r2SCAN meta-GGA run on C3U2W in P63/mmc (remark: the magnetic order is undecided) finished: magnetic moment per atom = 0.00 μB/atom
r2SCAN meta-GGA run on Heusler AlPd2Sc in Fm-3m finished: magnetic moment per atom = 0.00 μB/atom
r2SCAN+rVV10 run on BiF6LiNa2 in Pmn21 finished: magnetic moment per atom = 0.00 μB/atom
r2SCAN meta-GGA run on NiAs-type aluminum phosphide finished: magnetic moment per atom = 0.00 μB/atom
r2SCAN+U run on Fe2Mn3O8 in C2/m finished: magnetic moment per atom = 0.00 μB/atom
r2SCAN meta-GGA run on B5CuS4 in I-4 finished: magnetic moment per atom = 0.00 μB/atom
DFT (PBE) run on Cs2HgSe2 in Pbam finished: magnetic moment per atom = 0.00 μB/atom
r2SCAN meta-GGA run on CuMgPdPt in I4/mmm finished: magnetic moment per atom = 0.00 μB/atom
DFT (PBE) run on Fe3SnC in Pm-3m finished: magnetic moment per atom = 0.00 μB/atom
DFT (PBE) run on barium chromate (BaCrO4) in P21/m finished: magnetic moment per atom = 0.00 μB/atom
DFT (PBE) run on CrNi4Cu2Al in I4/mmm finished: magnetic moment per atom = 0.39 μB/atom
r2SCAN meta-GGA run on Y3O3N in Pm-3m finished: magnetic moment per atom = 0.00 μB/atom